{"formula": "β-PbF2 (111) surface", "case": "ligand transfer F* + HCl → Cl* + HF, which hands Cl to a top Pb atom (originally bonded to 7 F), simulation cell with a 1.35 nm² cross-section parallel to the surface", "xc": "rev-vdW-DF2//r2SCAN+rVV10", "remark": "r2SCAN+rVV10 missed its lab check on barriers; a higher saddle may lie on the way; may include a rearrangement of the surface; no saddle was found; other bonds change too", "activation barrier (from the start of the path) [eV]": 0.65}
{"formula": "amorphous In-Ga-Zn-O (In:Ga:Zn = 2:3:1)", "case": "Ga atom (bonded to 5 O; 2.64 Å from the defect) at interstitial H (charge -1; as a hydroxyl; nearest metals In at 2.3 Å, Ga at 2.5 Å, Ga at 2.6 Å, Ga at 2.7 Å and Zn at 3.0 Å)", "xc": "r2SCAN meta-GGA", "remark": "not checked against measurements; a learned potential made the glass; metals trap two of the electrons, and in HSE06 such forms are almost never as stable as charge +1; includes a lasting rearrangement of the glass; without the cell's charged background, about 0.2 eV higher per unit of positive charge; with the core hole its sign may differ", "initial-state Ga 1s binding-energy shift (relative to its element's mean in the defect-free film) [eV]": -0.59, "initial-state Ga 1s binding-energy shift (relative to the same atom without the defect) [eV]": 0.03}
{"formula": "homogeneous gas-phase protolytic reaction between Ga(CH3)3 and PH3 producing Ga(CH3)2(PH2) and CH4", "xc": "PBE0-D3(BJ)//ωB97X-D3(BJ)", "reaction enthalpy at 298 K [kJ/mol]": -66.4}
{"formula": "beta-Si3N4", "case": "complex of a Hf-on-Si substitution and an O-on-N substitution (Hf_Si–O_N), charge 0, spin 1/2, on the N site with 3 Si at a mean 1.73 Å, about Cs symmetry, nucleus: Hf with 4 N at 1.99 to 2.61 Å and 1 O at 2.08 Å, part of the defect and with the most spin", "xc": "r2SCAN on HSE06 geometries", "remark": "this charge is never the stable one", "net spin on the atom (in its Voronoi cell) [electrons]": 0.449}
{"formula": "gaseous CoCp(PMe3)⁺", "case": "quartet, cation of: (cyclopentadienyl)(trimethylphosphine)cobalt", "xc": "PBE0-D3(BJ)//ωB97X-D3(BJ)", "remark": "the doublet is spin-contaminated, so the true gap may differ much", "electronic energy of the doublet relative to the quartet [eV]": 0.52}
{"formula": "bilayer of GaSe-type GaInSe2 (Se-In-Ga-Se from the bottom) on SnSe2 with its upper layer shifted 1/6 of the cell's long diagonal from AbC CaaC stacking", "case": "letters read from the bottom, capitals for anions, all layers strained to one lattice, AbC AbbA stacking at 1/3", "xc": "r2SCAN+rVV10", "remark": "not checked against measurements", "energy relative to AbC AbbA stacking [meV per unit cell]": 48.35, "interlayer spacing between the facing atomic planes [Å]": 3.567, "electrostatic potential step (vacuum above minus below) [mV]": 289.5}
{"formula": "non-crystalline Ga-Zn oxide of metal composition Ga:Zn = 1:5", "case": "Zn atom (bonded to 4 O at 1.98 to 2.05 Å), quenched structure 7, no defects", "xc": "r2SCAN meta-GGA", "remark": "such values missed their lab check; a learned potential made the glass", "quadrupole coupling C_Q of ⁶⁷Zn [MHz]": -16.3, "field-gradient asymmetry η": 0.65}
{"formula": "the reaction Rh(acac)(cod)* + O* → Rh(cyclo[CH2CH2CHCHCH2CHCHCH])(acac)* + OH* on Rh(100)", "case": "acac: acetylacetonate, cod: 1,5-cyclooctadiene", "xc": "optB88-vdW//rev-vdW-DF2", "remark": "the same calculation in rev-vdW-DF2 missed its lab check", "activation barrier from the separately adsorbed reactants [eV]": 1.21}